Calculated properties

We ran Boltzmann equation in PET-MAD, on a structure that the potential relaxed and DFT didn't on GeSiB31As31 (R3m) (temperature: 300) and found that its mean lattice thermal conductivity at 300 K by the Boltzmann equation in a learned potential is 316.11 W/(m K), its lattice thermal conductivity in its best direction at 300 K by the Boltzmann equation in a learned potential is 368.06 W/(m K), its lattice thermal conductivity in its worst direction at 300 K by the Boltzmann equation in a learned potential is 290.14 W/(m K), its ratio of the best direction's lattice thermal conductivity to the worst's at 300 K by the Boltzmann equation in a learned potential is 1.27, its mean lattice thermal conductivity with one isotope of each element at 300 K by the Boltzmann equation in a learned potential is 371.03 W/(m K) and its mean width of the phonons, as a share of their frequency, at 300 K by the Boltzmann equation in a learned potential is 0.04 %. When KV4O9 (P4/n) (temperature: 300) is calculated with Boltzmann equation in PET-OMat, on a structure that the potential relaxed and DFT didn't, the mean lattice thermal conductivity at 300 K by the Boltzmann equation in a learned potential is 1.62 W/(m K), the lattice thermal conductivity in its best direction at 300 K by the Boltzmann equation in a learned potential is 2.19 W/(m K), the lattice thermal conductivity in its worst direction at 300 K by the Boltzmann equation in a learned potential is 0.49 W/(m K), the ratio of the best direction's lattice thermal conductivity to the worst's at 300 K by the Boltzmann equation in a learned potential is 4.47, the mean lattice thermal conductivity with one isotope of each element at 300 K by the Boltzmann equation in a learned potential is 1.63 W/(m K) and the mean width of the phonons, as a share of their frequency, at 300 K by the Boltzmann equation in a learned potential is 3.29 %. We ran Boltzmann equation in PET-MAD, on a structure that the potential relaxed and DFT didn't on MgAlIrS4 (Imma) (temperature: 300) and found that its mean lattice thermal conductivity at 300 K by the Boltzmann equation in a learned potential is 14.79 W/(m K), its lattice thermal conductivity in its best direction at 300 K by the Boltzmann equation in a learned potential is 18.62 W/(m K), its lattice thermal conductivity in its worst direction at 300 K by the Boltzmann equation in a learned potential is 11.52 W/(m K), its ratio of the best direction's lattice thermal conductivity to the worst's at 300 K by the Boltzmann equation in a learned potential is 1.62, its mean lattice thermal conductivity with one isotope of each element at 300 K by the Boltzmann equation in a learned potential is 14.95 W/(m K) and its mean width of the phonons, as a share of their frequency, at 300 K by the Boltzmann equation in a learned potential is 0.74 %. We ran Boltzmann equation in PET-OMat, on a structure that the potential relaxed and DFT didn't on NaWO2 (R-3m) (temperature: 300) and found that its mean lattice thermal conductivity at 300 K by the Boltzmann equation in a learned potential is 13.27 W/(m K), its lattice thermal conductivity in its best direction at 300 K by the Boltzmann equation in a learned potential is 18.58 W/(m K), its lattice thermal conductivity in its worst direction at 300 K by the Boltzmann equation in a learned potential is 2.65 W/(m K), its ratio of the best direction's lattice thermal conductivity to the worst's at 300 K by the Boltzmann equation in a learned potential is 7.03, its mean lattice thermal conductivity with one isotope of each element at 300 K by the Boltzmann equation in a learned potential is 13.40 W/(m K) and its mean width of the phonons, as a share of their frequency, at 300 K by the Boltzmann equation in a learned potential is 1.84 %. When HgCdTe2 (P213) (temperature: 300) is calculated with Boltzmann equation in PET-MAD, on a structure that the potential relaxed and DFT didn't, the mean lattice thermal conductivity at 300 K by the Boltzmann equation in a learned potential is 0.89 W/(m K), the lattice thermal conductivity in its best direction at 300 K by the Boltzmann equation in a learned potential is 0.89 W/(m K), the lattice thermal conductivity in its worst direction at 300 K by the Boltzmann equation in a learned potential is 0.89 W/(m K), the ratio of the best direction's lattice thermal conductivity to the worst's at 300 K by the Boltzmann equation in a learned potential is 1.00, the mean lattice thermal conductivity with one isotope of each element at 300 K by the Boltzmann equation in a learned potential is 0.90 W/(m K) and the mean width of the phonons, as a share of their frequency, at 300 K by the Boltzmann equation in a learned potential is 3.93 %. We ran Boltzmann equation in PET-MAD, on a structure that the potential relaxed and DFT didn't on Ba5In2Se8 (Cmcm) (temperature: 300) and found that its mean lattice thermal conductivity at 300 K by the Boltzmann equation in a learned potential is 0.81 W/(m K), its lattice thermal conductivity in its best direction at 300 K by the Boltzmann equation in a learned potential is 1.06 W/(m K), its lattice thermal conductivity in its worst direction at 300 K by the Boltzmann equation in a learned potential is 0.60 W/(m K), its ratio of the best direction's lattice thermal conductivity to the worst's at 300 K by the Boltzmann equation in a learned potential is 1.78, its mean lattice thermal conductivity with one isotope of each element at 300 K by the Boltzmann equation in a learned potential is 0.82 W/(m K) and its mean width of the phonons, as a share of their frequency, at 300 K by the Boltzmann equation in a learned potential is 2.68 %. When K2NaLiSi4 (P21/c) (temperature: 300) is calculated with Boltzmann equation in PET-MAD, on a structure that the potential relaxed and DFT didn't, the mean lattice thermal conductivity at 300 K by the Boltzmann equation in a learned potential is 0.68 W/(m K), the lattice thermal conductivity in its best direction at 300 K by the Boltzmann equation in a learned potential is 0.89 W/(m K), the lattice thermal conductivity in its worst direction at 300 K by the Boltzmann equation in a learned potential is 0.48 W/(m K), the ratio of the best direction's lattice thermal conductivity to the worst's at 300 K by the Boltzmann equation in a learned potential is 1.84, the mean lattice thermal conductivity with one isotope of each element at 300 K by the Boltzmann equation in a learned potential is 0.68 W/(m K) and the mean width of the phonons, as a share of their frequency, at 300 K by the Boltzmann equation in a learned potential is 5.60 %. We ran Boltzmann equation in PET-MAD, on a structure that the potential relaxed and DFT didn't on La3Au3BiSb3 (R3c) (temperature: 300) and found that its mean lattice thermal conductivity at 300 K by the Boltzmann equation in a learned potential is 0.99 W/(m K), its lattice thermal conductivity in its best direction at 300 K by the Boltzmann equation in a learned potential is 1.07 W/(m K), its lattice thermal conductivity in its worst direction at 300 K by the Boltzmann equation in a learned potential is 0.95 W/(m K), its ratio of the best direction's lattice thermal conductivity to the worst's at 300 K by the Boltzmann equation in a learned potential is 1.13, its mean lattice thermal conductivity with one isotope of each element at 300 K by the Boltzmann equation in a learned potential is 0.99 W/(m K) and its mean width of the phonons, as a share of their frequency, at 300 K by the Boltzmann equation in a learned potential is 2.41 %. We ran Boltzmann equation in PET-MAD, on a structure that the potential relaxed and DFT didn't on CaCo2O4 (Pmmn) (temperature: 300) and found that its mean lattice thermal conductivity at 300 K by the Boltzmann equation in a learned potential is 25.14 W/(m K), its lattice thermal conductivity in its best direction at 300 K by the Boltzmann equation in a learned potential is 34.02 W/(m K), its lattice thermal conductivity in its worst direction at 300 K by the Boltzmann equation in a learned potential is 12.72 W/(m K), its ratio of the best direction's lattice thermal conductivity to the worst's at 300 K by the Boltzmann equation in a learned potential is 2.67, its mean lattice thermal conductivity with one isotope of each element at 300 K by the Boltzmann equation in a learned potential is 25.46 W/(m K) and its mean width of the phonons, as a share of their frequency, at 300 K by the Boltzmann equation in a learned potential is 0.56 %. When Al3AsSe3 (Cm) (temperature: 300) is calculated with Boltzmann equation in PET-MAD, on a structure that the potential relaxed and DFT didn't, the mean lattice thermal conductivity at 300 K by the Boltzmann equation in a learned potential is 12.10 W/(m K), the lattice thermal conductivity in its best direction at 300 K by the Boltzmann equation in a learned potential is 17.42 W/(m K), the lattice thermal conductivity in its worst direction at 300 K by the Boltzmann equation in a learned potential is 8.17 W/(m K), the ratio of the best direction's lattice thermal conductivity to the worst's at 300 K by the Boltzmann equation in a learned potential is 2.13, the mean lattice thermal conductivity with one isotope of each element at 300 K by the Boltzmann equation in a learned potential is 12.81 W/(m K) and the mean width of the phonons, as a share of their frequency, at 300 K by the Boltzmann equation in a learned potential is 0.68 %. We ran Boltzmann equation in PET-MAD, on a structure that the potential relaxed and DFT didn't on CuBe2AlSe4 (I-4) (temperature: 300) and found that its mean lattice thermal conductivity at 300 K by the Boltzmann equation in a learned potential is 12.52 W/(m K), its lattice thermal conductivity in its best direction at 300 K by the Boltzmann equation in a learned potential is 12.96 W/(m K), its lattice thermal conductivity in its worst direction at 300 K by the Boltzmann equation in a learned potential is 11.63 W/(m K), its ratio of the best direction's lattice thermal conductivity to the worst's at 300 K by the Boltzmann equation in a learned potential is 1.11, its mean lattice thermal conductivity with one isotope of each element at 300 K by the Boltzmann equation in a learned potential is 12.90 W/(m K) and its mean width of the phonons, as a share of their frequency, at 300 K by the Boltzmann equation in a learned potential is 0.89 %. We ran Boltzmann equation in PET-OMat, on a structure that the potential relaxed and DFT didn't on Cu5Pt4O9 (I-42m) (temperature: 300, grain: 50) and found that its mean lattice thermal conductivity at 300 K by the Boltzmann equation in a learned potential is 11.83 W/(m K), its lattice thermal conductivity in its best direction at 300 K by the Boltzmann equation in a learned potential is 16.05 W/(m K), its lattice thermal conductivity in its worst direction at 300 K by the Boltzmann equation in a learned potential is 9.73 W/(m K), its ratio of the best direction's lattice thermal conductivity to the worst's at 300 K by the Boltzmann equation in a learned potential is 1.65, its mean lattice thermal conductivity with one isotope of each element at 300 K by the Boltzmann equation in a learned potential is 11.92 W/(m K) and its mean width of the phonons, as a share of their frequency, at 300 K by the Boltzmann equation in a learned potential is 1.09 %. When CuBe2AlO4 (P-3m1) (temperature: 300) is calculated with Boltzmann equation in PET-MAD, on a structure that the potential relaxed and DFT didn't, the mean lattice thermal conductivity at 300 K by the Boltzmann equation in a learned potential is 81.94 W/(m K), the lattice thermal conductivity in its best direction at 300 K by the Boltzmann equation in a learned potential is 99.67 W/(m K), the lattice thermal conductivity in its worst direction at 300 K by the Boltzmann equation in a learned potential is 46.48 W/(m K), the ratio of the best direction's lattice thermal conductivity to the worst's at 300 K by the Boltzmann equation in a learned potential is 2.14, the mean lattice thermal conductivity with one isotope of each element at 300 K by the Boltzmann equation in a learned potential is 84.21 W/(m K) and the mean width of the phonons, as a share of their frequency, at 300 K by the Boltzmann equation in a learned potential is 0.40 %. We ran Boltzmann equation in PET-MAD, on a structure that the potential relaxed and DFT didn't on KF (P63/mmc) (temperature: 300) and found that its mean lattice thermal conductivity at 300 K by the Boltzmann equation in a learned potential is 5.02 W/(m K), its lattice thermal conductivity in its best direction at 300 K by the Boltzmann equation in a learned potential is 5.05 W/(m K), its lattice thermal conductivity in its worst direction at 300 K by the Boltzmann equation in a learned potential is 5.00 W/(m K), its ratio of the best direction's lattice thermal conductivity to the worst's at 300 K by the Boltzmann equation in a learned potential is 1.01, its mean lattice thermal conductivity with one isotope of each element at 300 K by the Boltzmann equation in a learned potential is 5.05 W/(m K) and its mean width of the phonons, as a share of their frequency, at 300 K by the Boltzmann equation in a learned potential is 3.61 %. Experiment gives KF (Fm-3m) a thermal conductivity of 7.11 W/(m K) (298 K). We ran Boltzmann equation in PET-MAD, on a structure that the potential relaxed and DFT didn't on MgTiTeO6 (P42nm) (temperature: 300) and found that its mean lattice thermal conductivity at 300 K by the Boltzmann equation in a learned potential is 13.51 W/(m K), its lattice thermal conductivity in its best direction at 300 K by the Boltzmann equation in a learned potential is 13.60 W/(m K), its lattice thermal conductivity in its worst direction at 300 K by the Boltzmann equation in a learned potential is 13.33 W/(m K), its ratio of the best direction's lattice thermal conductivity to the worst's at 300 K by the Boltzmann equation in a learned potential is 1.02, its mean lattice thermal conductivity with one isotope of each element at 300 K by the Boltzmann equation in a learned potential is 13.72 W/(m K) and its mean width of the phonons, as a share of their frequency, at 300 K by the Boltzmann equation in a learned potential is 1.35 %. We ran Boltzmann equation in PET-MAD, on a structure that the potential relaxed and DFT didn't on InSb-I (temperature: 300) (remark: without scattering by electrons) and found that its mean lattice thermal conductivity at 300 K by the Boltzmann equation in a learned potential is 16.33 W/(m K), its lattice thermal conductivity in its best direction at 300 K by the Boltzmann equation in a learned potential is 16.33 W/(m K), its lattice thermal conductivity in its worst direction at 300 K by the Boltzmann equation in a learned potential is 16.33 W/(m K), its ratio of the best direction's lattice thermal conductivity to the worst's at 300 K by the Boltzmann equation in a learned potential is 1.00, its mean lattice thermal conductivity with one isotope of each element at 300 K by the Boltzmann equation in a learned potential is 16.43 W/(m K) and its lattice thermal conductivity along a at 300 K by the Boltzmann equation in a learned potential is 16.33 W/(m K). When it is measured, the thermal conductivity is 0.18 W/(cm K) (300 K) and the thermal conductivity is 0.166 W/(cm K), or 16.6 W/(m K) (298 K).